DFT results

DD-RSH-CAM run on GaSb (gallium(III) antimonide), Zn at an interstitial site (Zn_i) finished: minimum Zn–Ga interatomic distance in charge state +1 = 2.73 Å, minimum Zn–Ga interatomic distance in charge state 0 = 2.70 Å